Simulation summary

ZrNbN2 in P4/mmm was studied in PBEsol, where its density of states N(E) averaged over approximately E$_{F}$ ± 0.2 eV equals 0.434 states/eV per atom.